First-principles data

Cu2HgSe2SnTe2 in Fmm2, No. 42, ε = +1% along [010], all other strain components zero by r²SCAN (remark: without LO-TO splitting) -> top optical phonon 204 cm⁻¹
CaEu2GaZn2 in I4mm, No. 107 by PET-OMat-S (machine-learned potential) -> transverse speed of sound in a polycrystal 2.003 km/s, elastic Debye temperature 222.8 K
1T-SiTe2 in P-3m1, No. 164 by HSE06+D3(BJ) -> volume 25.4 Å³ per atom
La2PdIrAl4 in Amm2 by GGA-PBEsol -> density of states within about 0.2 eV of the Fermi level 0.744 states/eV per atom, shear modulus (Hill average) 29.25 GPa, Young's modulus (Hill average) 78.17 GPa, Poisson's ratio (Hill average) 0.336, longitudinal speed of sound in a polycrystal 4.129 km/s, transverse speed of sound in a polycrystal 2.051 km/s
L12 Al3Ti in Pm-3m, No. 221 by BEEF-vdW -> energy of formation -0.39 eV per atom [expt.: Al3Ti (I4/mmm): formation enthalpy -149.6 kJ/mol (from fcc Al and alpha-Ti)]
CaMg7SSeTe6 in Pm, No. 6 by r²SCAN -> static permittivity 7.4
Ni2W3 in C2/m, No. 12 by GGA-PBEsol -> elastic Debye temperature 366.3 K
L12 AgPt3 by HSE -> lowest optical phonon at the zone centre (negative if imaginary) 124.2 cm⁻¹